## Zn2PCl [No. 122]
r²SCAN+rVV10 results
net magnetic moment: 0.00 μB per atom

## MoNiSi [No. 63]
DFT-r2SCAN results
net magnetic moment: 0.00 μB per atom

## LaMgGa [No. 189]
DFT-r2SCAN results
net magnetic moment: 0.00 μB per atom

## YH2Se2Br [No. 11]
rev-vdW-DF2 results
net magnetic moment: 0.00 μB per atom

## LiSc(CN2)2 [C2/m]
rev-vdW-DF2 results
net magnetic moment: 0.00 μB per atom

## defect chalcopyrite CdAl2Te4 [No. 82]
r²SCAN+rVV10 results
net magnetic moment: 0.00 μB per atom

## LiMgPd2 [No. 225]
DFT-r2SCAN results
net magnetic moment: 0.00 μB per atom

## TlCa2BiTe4 [Cmmm]
r²SCAN+rVV10 results
net magnetic moment: 0.00 μB per atom

## ordered CsHg2.5Cd0.5 [No. 63]
r²SCAN+rVV10 results
net magnetic moment: 0.00 μB per atom

## tellurium(IV) oxide [No. 14]
rev-vdW-DF2 results
net magnetic moment: 0.00 μB per atom

## monobasic calcium phosphate [No. 2]
PBE0 results
net magnetic moment: 0.00 μB per atom

## Sc2TcAl [No. 225]
DFT-r2SCAN results
net magnetic moment: 0.00 μB per atom

## SrPtAs2 [No. 63]
r²SCAN+rVV10 results
net magnetic moment: 0.00 μB per atom

## NaAcO [No. 129]
DFT-r2SCAN results
net magnetic moment: 0.00 μB per atom

## MgTi3N4 [No. 65]
DFT-r2SCAN results
net magnetic moment: 0.00 μB per atom

## Cu3AuTiSe4 [P-43m]
r²SCAN+rVV10 results
net magnetic moment: 0.00 μB per atom

## InTiS2 [R-3m]
r²SCAN+rVV10 results
net magnetic moment: 0.00 μB per atom

## CaGeN2 [No. 33]
DFT-PBEsol results
net magnetic moment: 0.00 μB per atom

## Li2GeP2 [No. 43]
DFT-r2SCAN results
net magnetic moment: 0.00 μB per atom

## ordered Fe3Ge0.5Si0.5 [No. 187]
DFT-r2SCAN results
net magnetic moment: 1.85 μB per atom

## Hf4CN2S2 [No. 166]
DFT-r2SCAN results
net magnetic moment: 0.00 μB per atom

## FeCoSi4 [No. 123]
DFT-r2SCAN results
net magnetic moment: 0.07 μB per atom

## AgCuGa2O4 [No. 166]
DFT-r2SCAN results
net magnetic moment: 0.00 μB per atom

## BaAgPb3 [No. 107]
DFT (LDA) results
net magnetic moment: 0.00 μB per atom

## LaNi2P2 [No. 139]
r²SCAN+rVV10 results
net magnetic moment: 0.00 μB per atom

## Sr3As8P6 [No. 14]
r²SCAN+rVV10 results
net magnetic moment: 0.00 μB per atom

## Ba4NiPtAu2 [No. 25]
DFT-r2SCAN results
net magnetic moment: 0.00 μB per atom

## barium thiocyanate [No. 108]
DFT-r2SCAN results
net magnetic moment: 0.00 μB per atom

## Mg6Ti2SiC [No. 156]
DFT-r2SCAN results
net magnetic moment: 0.00 μB per atom

## Zn3PoBr4 [No. 8]
r²SCAN+rVV10 results
net magnetic moment: 0.00 μB per atom

## CaC2-type barium dicarbide
DFT-HSE06 results
net magnetic moment: 0.00 μB per atom

## SrLaNb2O6 [Fm-3m]
DFT-r2SCAN results
net magnetic moment: 0.00 μB per atom